[r2SCAN + one-dimensional multiphonon theory with HSE06 coupling] β-Si3N4, titanium–hydrogen complex (Ti_Si–H_i), net spin moment: 1 μB for charge 0, 0 μB for charge -1, metastable defect configuration for charge 0 (remark: a lower electronic state was found; one vibration describes it poorly; from an extrapolated curve; other routes probably dominate; such values missed their lab check badly, and real capture can be far faster): direct multiphonon capture cross-section at 300 K (hole capture at charge -1) = 1.3e-16 cm²
[HSE06 + one-dimensional multiphonon theory] wurtzite GaN in P63mc, Be on Ga's site next to Mg on Ga's site, net spin 1 μB at charge -1 and 0 μB at charge -2 (remark: the pair isn't bound at some charges; other routes probably dominate; such values missed their lab check badly, and real capture can be far faster): direct multiphonon capture cross-section at 300 K (electron capture at charge -1) = 1.3e-24 cm², direct multiphonon capture cross-section at 450 K (electron capture at charge -1) = 2.6e-23 cm², direct multiphonon capture coefficient at 300 K (electron capture at charge -1) = 3.5e-17 cm³/s